{"formula": "RhTe6Cl3", "sg": "No. 167", "case": "S atom occupying a Cl lattice site, site fraction 1/12", "xc": "DFT-LDA", "remark": "doubtful", "M_tot per cell [μ_B]": 0.024, "largest local magnetic moment (spin contribution) [μ_B]": 0.002}
{"formula": "Cd2HgSe2Te", "sg": "No. 156", "case": "Sb atom occupying a Te lattice site, site fraction 1/4", "xc": "DFT-LDA", "remark": "doubtful", "M_tot per cell [μ_B]": 0.004, "largest local magnetic moment (spin contribution) [μ_B]": 0.000}
{"formula": "ordered In0.375Al0.625N", "sg": "No. 8", "case": "Sn atom occupying an Al lattice site (site 4 of 5), site fraction 1/10", "xc": "DFT (r2SCAN)", "remark": "doubtful", "M_tot per cell [μ_B]": 0.333, "largest local magnetic moment (spin contribution) [μ_B]": 0.049}
{"formula": "Rb2Li2ZrTe4", "sg": "No. 5", "case": "neutral Li-on-Zr antisite, 36 atoms/cell", "xc": "DFT (PBEsol)", "remark": "doubtful: the moment doesn't fit the electron count, so bands are partly filled on this k-mesh", "M_tot per cell [μ_B]": 0.749, "largest local magnetic moment (spin contribution) [μ_B]": 0.107}
{"formula": "LaNbO4", "sg": "I41/a", "case": "Ru substituting for Nb, 1 in 8", "xc": "r2SCAN+rVV10", "M_tot per cell [μ_B]": 1, "largest local magnetic moment (spin contribution) [μ_B]": 0.518}
{"formula": "ZrTi2Sn2S10", "sg": "No. 156", "case": "P atom occupying a S lattice site (site 6 of 10), site fraction 1/30", "xc": "rVV10", "remark": "doubtful", "M_tot per cell [μ_B]": 0.999, "largest local magnetic moment (spin contribution) [μ_B]": 0.234}
{"formula": "SrBi2O4", "sg": "No. 12", "case": "Zr atom occupying a Bi lattice site (site 2 of 2), site fraction 1/8", "xc": "MGGAC", "M_tot per cell [μ_B]": 1.001}
{"formula": "B-Ta2O5", "sg": "C2/c", "case": "In substituting for Ta, 1 in 8", "xc": "MS1", "M_tot per cell [μ_B]": 2, "largest local magnetic moment (spin contribution) [μ_B]": 0.684}
{"formula": "ordered In0.5Ga0.5P0.75As0.25", "sg": "No. 156", "case": "neutral In-on-P antisite (site 5 of 6), 48 atoms/cell", "xc": "DFT (r2SCAN)", "remark": "doubtful", "M_tot per cell [μ_B]": 0.218, "largest local magnetic moment (spin contribution) [μ_B]": 0.029}
{"formula": "Mg2CdZnS4", "sg": "I-42m", "case": "Sb substituting for Cd, 1 in 5", "xc": "DFT (PBEsol)", "M_tot per cell [μ_B]": 1, "largest local magnetic moment (spin contribution) [μ_B]": 0.276}
{"formula": "Ca2NiWO6", "sg": "No. 14", "case": "S atom occupying an O lattice site (site 3 of 3), site fraction 1/24", "xc": "r2SCAN+rVV10", "M_tot per cell [μ_B]": 8, "largest local magnetic moment (spin contribution) [μ_B]": 1.690}
{"formula": "tetragonal perovskite lead titanium oxide", "case": "vanadium atom occupying a Ti lattice site, doped with 25% vanadium", "xc": "DFT (PBEsol)", "remark": "doubtful: it relaxed to a cell whose proportions differ from the given one's by over 8%", "M_tot per cell [μ_B]": 1, "largest local magnetic moment (spin contribution) [μ_B]": 0.657}
{"formula": "LiVN2", "sg": "No. 122", "case": "Ti atom occupying a vanadium lattice site, site fraction 1/10", "xc": "TASK", "M_tot per cell [μ_B]": 1, "largest local magnetic moment (spin contribution) [μ_B]": 0.063}
{"formula": "Cu6MnWSe8", "sg": "P-4m2", "case": "P substituting for Se (next to 3 Cu and 1 Mn), 1 in 16", "xc": "BEEF-vdW", "M_tot per cell [μ_B]": 5, "largest local magnetic moment (spin contribution) [μ_B]": 3.133}
{"formula": "TiTa3RuCo7", "sg": "No. 160", "case": "Pd atom occupying a Ru lattice site, site fraction 1/4", "xc": "DFT (r2SCAN)", "remark": "doubtful", "M_tot per cell [μ_B]": 40.45}
{"formula": "NbCoSi", "sg": "No. 216", "case": "Fe atom occupying a Co lattice site, site fraction 1/16", "xc": "DFT (r2SCAN)", "M_tot per cell [μ_B]": 1, "largest local magnetic moment (spin contribution) [μ_B]": 0.990}
{"formula": "Co2Hf3Ge4", "sg": "No. 12", "case": "Ga atom occupying a Ge lattice site (3-fold site), site fraction 1/16", "xc": "DFT (PBEsol)", "M_tot per cell [μ_B]": 0.043, "largest local magnetic moment (spin contribution) [μ_B]": 0.385}
{"formula": "scheelite-type barium tungsten oxide", "case": "Cu atom occupying a W lattice site, doped with 25% copper", "xc": "MS1", "M_tot per cell [μ_B]": 4.999, "largest local magnetic moment (spin contribution) [μ_B]": 1.009}
{"formula": "reidite (zirconium(IV) silicate)", "case": "Ir atom occupying a Si lattice site, doped with 25% iridium", "xc": "N12", "M_tot per cell [μ_B]": 1, "largest local magnetic moment (spin contribution) [μ_B]": 0.597}
{"formula": "Hg3AsS4Br", "sg": "No. 186", "case": "In atom occupying a Hg lattice site, site fraction 1/12", "xc": "PBEsol+D3(BJ)", "remark": "doubtful", "M_tot per cell [μ_B]": 0.067, "largest local magnetic moment (spin contribution) [μ_B]": 0.018}
{"formula": "BN (boron nitride)", "sg": "No. 187", "case": "neutral N vacancy (site 1 of 2), 48 atoms/cell", "xc": "rVV10", "M_tot per cell [μ_B]": 1, "largest local magnetic moment (spin contribution) [μ_B]": 0.048}
{"formula": "SrHOCl", "sg": "P63mc", "case": "Te substituting for Cl, 1 in 8", "xc": "TPSS", "M_tot per cell [μ_B]": 1, "largest local magnetic moment (spin contribution) [μ_B]": 0.417}
{"formula": "La4Ti3O12", "sg": "No. 148", "case": "Mo atom occupying a Ti lattice site (site 2 of 2), site fraction 1/6", "xc": "DFT (r2SCAN)", "M_tot per cell [μ_B]": 2}
{"formula": "CrPO5", "sg": "No. 9", "case": "neutral P-on-Cr antisite, 28 atoms/cell", "xc": "WC", "M_tot per cell [μ_B]": 3, "largest local magnetic moment (spin contribution) [μ_B]": 1.007}